Computed values

B3 ZnO, Pd substitutional on Zn, 1 in 16
functional: r²SCAN
substitution energy: 4.5 eV

RhHf2 (Fd-3m, No. 227), Ta substitutional on Hf (6-fold site), 1 in 16
functional: vdW-DF3-opt2
remark: doubtful: it includes the strain energy of another functional's geometry
substitution energy: 0.6 eV

Cr5Ba5O14 (P-3m1, No. 164), F substitutional on O (2-fold site), 1 in 14
functional: r²SCAN+rVV10
remark: not the ground state
substitution energy: -0.8 eV

GaCu2Hf2 (P4/mbm, No. 127), Sn substitutional on Ga, 1 in 6
functional: PET-OMAD-S (machine-learned potential)
substitution energy: -0.1 eV

thortveitite-type Mn2P2O7, Au substitutional on Mn, 1 in 8
functional: HSE
remark: not the ground state; doubtful: it includes the strain energy of another functional's geometry
substitution energy: 5.9 eV

m-ZrO2, Ge substitutional on O (3-fold site), 1 in 16
functional: r²SCAN+D3(BJ)
substitution energy: 9.9 eV

alpha-Ga2O3, Ge substitutional on O, 1 in 24
functional: mBEEF
remark: doubtful: it includes the strain energy of another functional's geometry
substitution energy: 8.1 eV

Hg2Zn3Se4Te (Cm), Cd substituting for Hg (site 2 of 2), 1 in 6
functional: vdW-DF2
remark: doubtful: it includes the strain energy of another functional's geometry
substitution energy: -1.3 eV

MgBa2SbO6 (Fm-3m, No. 225), Bi substitutional on Sb, 1 in 4
functional: HSE
substitution energy: 3.1 eV

CaRbH2F (P4/mmm, No. 123), Ba substitutional on Rb, 1 in 6
functional: HSE
remark: doubtful: it includes the strain energy of another functional's geometry
substitution energy: 0.3 eV

MgB7 (C2/m, No. 12), Lu substitutional on Mg (2-fold site), 1 in 8
functional: GGA-PBEsol
substitution energy: -1.3 eV

A15 Nb3Si (Pm-3n), Sb substituting for Si, 1 in 8
functional: SG4
remark: doubtful: it includes the strain energy of another functional's geometry
substitution energy: 0.4 eV

Ga4In2As3Sb3 (P31m, No. 157), S substitutional on As, 1 in 9
functional: SCAN+rVV10
remark: doubtful: it includes the strain energy of another functional's geometry
substitution energy: -0.1 eV

GaIn3Se4 (R3m, No. 160), Bi substitutional on Se (site 3 of 4), 1 in 16
functional: SevenNet-l3i5+D3(BJ) (machine-learned potential)
substitution energy: 1.4 eV

GaNb3C2 (P6_3/mmc, No. 194), Pb substitutional on Ga, 1 in 8
functional: BEEF-vdW
remark: doubtful: it includes the strain energy of another functional's geometry
substitution energy: 1.5 eV

AsS (P2_12_12_1, No. 19), Cl substitutional on S (site 1 of 2), 1 in 16
functional: PET-OMat-S+D3(BJ) (machine-learned potential)
substitution energy: -0.7 eV

hexagonal WSi2 (P6_222, No. 180), Li substitutional on W, 1 in 9
functional: PET-OMat-S (machine-learned potential)
substitution energy: 1.5 eV

GdAuCu4 (F-43m), Fe substituting for Cu, 1 in 16
functional: HSE
remark: doubtful: it includes the strain energy of another functional's geometry
substitution energy: 0.8 eV

ZrRuAl (P31m), Sn substituting for Al, 1 in 9
functional: optB88-vdW
remark: doubtful: it includes the strain energy of another functional's geometry
substitution energy: 0.9 eV

Sn3MoS4Te4 (Cm, No. 8), Bi substitutional on Te (4-fold site), 1 in 8
functional: r²SCAN
substitution energy: 0.4 eV

RuTi3 (P4/mmm, No. 123), Hf substitutional on Ti (14-fold site), 1 in 24
functional: r²SCAN+SOC
substitution energy: 0.1 eV

CsLi2YBr6 (P1), Cd substituting for Li (site 2 of 2), 1 in 6
functional: GGA-PBEsol
substitution energy: 3.0 eV

SnTa2O6 (C2/c, No. 15), Fe substitutional on Sn, 1 in 4
functional: r²SCAN+rVV10
substitution energy: 1.1 eV

Al2CoFe (P4/mmm, No. 123), Pt substitutional on Co, 1 in 8
functional: MACE-MPA-0 (machine-learned potential)
substitution energy: -0.8 eV